Calculated properties

| Formula | System | Theory | Remark | Mean N-Mo ICOHP for added N bonded to 3 Mo [eV] | Mean N-Mo bond order (ICOBI) for added N bonded to 3 Mo |
|---|---|---|---|---|---|
| Mo(100) surface carrying 15.2 adsorbed nitrogen atoms per nm², with no termination before adsorption | lateral cell area of 0.79 nm² | r2SCAN+rVV10 | a rebuilt layer, which a real surface needn't reach; from a provisional projection; r2SCAN+rVV10's magnetism here may be an artefact | -5.16 | 0.81 |